Calculated properties

According to r2SCAN + T-matrix and Boltzmann transport, interstitial Cr in zinc-blende BP (F-43m) (neutral) (remark: this method missed its lab check) has a n_defect for a 10% reduction in κL at 300 K of 3.1e+18 cm⁻³ and a n_defect for a 50% reduction in κL at 300 K of 4.5e+19 cm⁻³.

According to r2SCAN+rVV10//rev-vdW-DF2, the reaction TiF4* + AlH2* → AlH2F* + TiF3* on Al-terminated Al3Ti(110) (remark: this method puts whole depositions too far uphill; may include the slab's own magnetism) has a reaction energy E_rxn, non-interacting separate adsorbates of 0.35 eV.

According to rev-vdW-DF2//r2SCAN+rVV10, the reaction HfCp(OMe)3 → C8H13HfO3* + H* (by C-H scission; HfCp(OMe)3 = (cyclopentadienyl)trimethoxohafnium) on clean Ru(0001) (simulation cell cross-section 1.01 nm²) (remark: r2SCAN+rVV10 missed its lab check on barriers; crowded by its periodic images) has an activation barrier from the adsorbed state of 0.54 eV and an energy of the transition state with respect to the separated reactants of -1.84 eV.

At the LC-ωPBE-D3(BJ)/SMD//B3LYP-D4 level, Si-N bond breaking by HF (aqueous, SiO_xN_y cluster model Si(OSiH₃)(NH₂)₂-NHSiH₃) (extra explicit waters: 3, etchant: 1 M, mechanism: associative) (remark: this method missed its lab check; the change with temperature is unreliable; probably overstates the barrier, as another protonated group would leave first; ωB97M-V's Si-N barriers are far below those from measured etch rates) shows a log10 of the per-bond transition state theory rate in s⁻¹ at 80 °C in 1 M etchant of 3.7.

According to BEEF-vdW on rescaled rev-vdW-DF2 geometries, N in place of one Ni atom 5.0 Å below the Ni/Si-terminated NiSi(010) surface (axes b < a < c, N relaxes off the site) (remark: the same calculation in rev-vdW-DF2 missed its lab check on pure metals) has a N_Ni defect formation energy with chemical potentials from gas-phase NH₃ minus 3/2 H₂ for N and the ferromagnetic elemental solid for Ni of 3.00 eV.

At the CCSD(T)//ωB97X-D3(BJ) level, the gas-phase dissociative ionization e⁻ + TeH(tBu) → Te(tBu)⁺ + H + 2 e⁻ (remark: not checked against measurements) shows a 0 K thermochemical limit for the reaction of 10.70 eV.

According to harmonic transition-state theory on r2SCAN+rVV10//rev-vdW-DF2, conversion of the ring species cyclo[C(CH₂CH₃)CH₂CH₂CHCHCH]* to cyclo[C(CH₂CH₃)CH₂CHCHCHCH]* with release of H* onto Mo(110) (remark: the same calculation in rev-vdW-DF2 missed its lab check on barriers) has a log10 of the forward rate coefficient in s⁻¹ at 200 °C of 11.9, a log10 of the forward rate coefficient in s⁻¹ at 300 °C of 12.1, a log10 of the forward rate coefficient in s⁻¹ at 400 °C of 12.3, a log10 of the reverse reaction rate per site in s⁻¹ at unit coverages and 300 °C of 5.5 and a log10 γ at 300 °C, γ = reaction probability per gas-surface collision of 0.0.

At the DFT-HSE06 level, interstitial oxygen in an a-HfO₂ stack contacted on both sides by Ti₃AlC(001) electrodes (1.8 angstrom from the electrode's outer atomic plane at interface no. 2, 7.2×10¹³ per square centimetre) (remark: one site in one model; run without spin) shows a defect-to-electrode electron transfer (Bader charge analysis) of -0.95 and a Bader charge of the O atom of -1.55 e.